| crystal | space group | case | method | directionally averaged hole effective mass (harmonic mean) [m₀] |
|---|---|---|---|---|
| Li2O | Fm-3m, #225 | at 3 GPa | DFT-PBE | 1.353 |